gaseous BF(OH)2, name: fluorodihydroxyborane; ωB97M-V without VV10//ωB97X-D3(BJ); dipole moment 1.86 D
gaseous GeMe2(OMe)2, name: dimethoxydimethylgermane; ωB97M-V without VV10//ωB97X-D3(BJ); dipole moment 0.87 D
isolated neutral Sr–Xe atom pair, positive sign corresponds to δ+ on Xe, lowest electronic state obtained; scalar-relativistic r2SCAN; dipole moment (0.35 Å apart) -0.71 D; dipole moment (0.4 Å apart) -1.20 D; dipole moment (0.45 Å apart) -0.12 D; dipole moment (0.5 Å apart) -2.37 D; dipole moment (0.6 Å apart) -2.31 D; dipole moment (0.7 Å apart) -1.85 D
isolated neutral C–I atom pair, positive sign corresponds to δ+ on I, lowest electronic state obtained; scalar-relativistic r2SCAN; dipole moment (0.5 Å apart) 2.81 D; dipole moment (0.6 Å apart) 1.58 D; dipole moment (0.7 Å apart) -2.17 D; dipole moment (0.8 Å apart) -1.80 D; dipole moment (0.9 Å apart) -0.83 D; dipole moment (1 Å apart) -0.47 D
gaseous BMe2Br; PBE0-D3(BJ); dipole moment 1.79 D; HOMO energy -7.84 eV; computed HOMO-LUMO gap 6.95 eV; zero-point energy 203.6 kJ/mol; standard entropy at 298 K 332 J/(mol K); harmonic wavenumber of the strongest infrared band 1073 cm-1
gaseous SeMeI; PBE0-D3(BJ); dipole moment 1.82 D; HOMO energy -6.36 eV; computed HOMO-LUMO gap 3.93 eV; zero-point energy 99.6 kJ/mol; standard entropy at 298 K 321 J/(mol K); harmonic wavenumber of the strongest infrared band 1467 cm-1
gaseous SeMe, name: methylselenium; ωB97M-V without VV10//ωB97X-D3(BJ); dipole moment 1.43 D
gaseous GaMe3(py), py: pyridine; PBE0-D3(BJ); dipole moment 5.89 D; HOMO energy -6.53 eV; computed HOMO-LUMO gap 4.72 eV; zero-point energy 520.2 kJ/mol; standard entropy at 298 K 482 J/(mol K); harmonic wavenumber of the strongest infrared band 3111 cm-1
gaseous GeH4, from the crystal with space group P212121, 4 formula units per primitive cell; rev-vdW-DF2; dipole moment 0.00 D; lowest harmonic wavenumber 792 cm-1
gaseous WO(NEtMe)4; PBE0-D3(BJ); dipole moment 2.61 D; HOMO energy -5.91 eV; computed HOMO-LUMO gap 4.53 eV; zero-point energy 1172.0 kJ/mol; standard entropy at 298 K 694 J/(mol K); harmonic wavenumber of the strongest infrared band 2975 cm-1
gaseous CuC9H19N2O, the monomer of Cu2(C9H19N2O)2 (C9H19N2O has SMILES CCOC(=NC(C)C)[N-]C(C)C), from the crystal with space group P21/c, 2 formula units per primitive cell; rev-vdW-DF2; dipole moment 1.17 D; lowest harmonic wavenumber 26 cm-1
gaseous Ru(allyl)2(CO)2; PBE0-D3(BJ); dipole moment 2.26 D; HOMO energy -6.83 eV; computed HOMO-LUMO gap 6.25 eV; zero-point energy 421.6 kJ/mol; standard entropy at 298 K 446 J/(mol K); harmonic wavenumber of the strongest infrared band 2075 cm-1
gaseous SiCpF3, name: (cyclopentadienyl)trifluorosilane; ωB97M-V without VV10//ωB97X-D3(BJ); dipole moment 2.18 D
gaseous AlCl2(NC4H8), name: dichloro(pyrrolidino)aluminium; ωB97M-V without VV10//ωB97X-D3(BJ); dipole moment 2.51 D
gaseous [HfEt4]2; PBE0-D3(BJ); dipole moment 3.03 D; HOMO energy -6.45 eV; computed HOMO-LUMO gap 5.26 eV; zero-point energy 1341.0 kJ/mol; standard entropy at 298 K 846 J/(mol K); harmonic wavenumber of the strongest infrared band 3020 cm-1
gaseous chd, name: 1,3-cyclohexadiene; ωB97M-V without VV10//ωB97X-D3(BJ); dipole moment 0.49 D; mean static electronic polarizability 10.6 Å³
isolated neutral Hg–Pb atom pair, positive sign corresponds to δ+ on Pb, lowest electronic state obtained; scalar-relativistic r2SCAN; dipole moment (0.45 Å apart) 0.58 D; dipole moment (0.5 Å apart) 0.47 D; dipole moment (0.6 Å apart) 0.99 D; dipole moment (0.7 Å apart) 0.98 D; dipole moment (0.8 Å apart) 1.09 D; dipole moment (0.9 Å apart) 1.21 D
gaseous AlMe(OAc), name: (acetato)(methyl)aluminium; ωB97M-V without VV10//ωB97X-D3(BJ); dipole moment 2.31 D
gaseous WMeF5; PBE0-D3(BJ); dipole moment 1.89 D; HOMO energy -9.59 eV; computed HOMO-LUMO gap 5.49 eV; zero-point energy 126.1 kJ/mol; standard entropy at 298 K 404 J/(mol K); harmonic wavenumber of the strongest infrared band 693 cm-1
gaseous PI3; PBE0-D3(BJ); dipole moment 0.01 D; HOMO energy -7.34 eV; computed HOMO-LUMO gap 4.47 eV; zero-point energy 7.6 kJ/mol; standard entropy at 298 K 368 J/(mol K); harmonic wavenumber of the strongest infrared band 345 cm-1
gaseous RuO3(OOSi(OSiH3)3)(OH); ωB97X-D3(BJ) (remark: a species has a lower, rearranged form); dipole moment 1.53 D
gaseous SnEt4; PBE0-D3(BJ); dipole moment 0.03 D; HOMO energy -7.01 eV; computed HOMO-LUMO gap 6.74 eV; zero-point energy 681.1 kJ/mol; standard entropy at 298 K 516 J/(mol K); harmonic wavenumber of the strongest infrared band 3029 cm-1
isolated neutral He–Ca atom pair, positive sign corresponds to δ+ on Ca, lowest electronic state obtained; scalar-relativistic r2SCAN; dipole moment (2 Å apart) -2.48 D; dipole moment (2.2 Å apart) -2.41 D; dipole moment (2.4 Å apart) -2.18 D; dipole moment (2.6 Å apart) -1.87 D; dipole moment (2.8 Å apart) -1.53 D; dipole moment (3 Å apart) -1.21 D
gaseous BMe2I, name: iododimethylborane; ωB97M-V without VV10//ωB97X-D3(BJ); dipole moment 1.91 D
gaseous IrH(C2H4)(acac)(NH2), acac: acetylacetonate; ωB97X-D3(BJ); dipole moment 1.70 D
gaseous In2(C10H22N2O2)(Me)4 (C10H22N2O2 has SMILES CC(C)(C)N([O-])CCN([O-])C(C)(C)C), from the crystal with space group C2/c, 2 formula units per primitive cell, hypothetical packing copied from the Ga analogue; rev-vdW-DF2; dipole moment 3.61 D; mean In-O bond length 2.149 Å; mean In-C bond length 2.173 Å; mean In-N bond length 2.348 Å
gaseous MoCl3(NCMe), name: (acetonitrile)trichloromolybdenum; ωB97M-V without VV10//ωB97X-D3(BJ); dipole moment 9.89 D
gaseous SnBr2; PBE0-D3(BJ); dipole moment 2.89 D; HOMO energy -7.69 eV; computed HOMO-LUMO gap 4.48 eV; zero-point energy 3.4 kJ/mol; standard entropy at 298 K 326 J/(mol K); harmonic wavenumber of the strongest infrared band 241 cm-1
isolated neutral Sc–I atom pair, positive sign corresponds to δ+ on I, lowest electronic state obtained; scalar-relativistic r2SCAN; dipole moment (0.25 Å apart) 0.66 D; dipole moment (0.3 Å apart) 0.66 D; dipole moment (0.35 Å apart) 1.18 D; dipole moment (0.4 Å apart) -0.43 D; dipole moment (0.45 Å apart) -2.84 D; dipole moment (0.5 Å apart) -5.91 D
gaseous ZrH4; PBE0-D3(BJ); dipole moment 0.00 D; HOMO energy -8.51 eV; computed HOMO-LUMO gap 6.09 eV; zero-point energy 57.4 kJ/mol; standard entropy at 298 K 232 J/(mol K); harmonic wavenumber of the strongest infrared band 1674 cm-1
gaseous SeH(NEt2); PBE0-D3(BJ); dipole moment 1.37 D; HOMO energy -6.62 eV; computed HOMO-LUMO gap 6.35 eV; zero-point energy 384.7 kJ/mol; standard entropy at 298 K 378 J/(mol K); harmonic wavenumber of the strongest infrared band 2954 cm-1
gaseous Te2, name: ditellurium; ωB97M-V without VV10//ωB97X-D3(BJ); dipole moment 0.01 D